| Formula | Space group | Functional | Result |
|---|---|---|---|
| SrBOF3 | P21/c, no. 14 | r²SCAN shifted to the HSE06 gap | refractive index at 589 nm (along b) 1.51; refractive index at 589 nm (at 3° from a) 1.52; refractive index at 589 nm (nearly perpendicular to the ab plane) 1.52 |
| K5CoPoO2 | P4/mmm | r²SCAN+rVV10 shifted to the HSE06 gap | refractive index at 589 nm (across c) 2.18; refractive index at 589 nm (along c) 1.91 |
| AlPSe4 | P-42c, no. 112 | r²SCAN+rVV10 shifted to the HSE06 gap | refractive index at 589 nm (across c) 2.57; refractive index at 589 nm (along c) 2.54 |
| PaNa3I2Cl6 | C2/m, no. 12 | r²SCAN shifted to the HSE06 gap + SOC | refractive index at 589 nm (along b) 1.93; refractive index at 589 nm (at 30° from c) 1.94; refractive index at 589 nm (at 32° from a) 2.10 |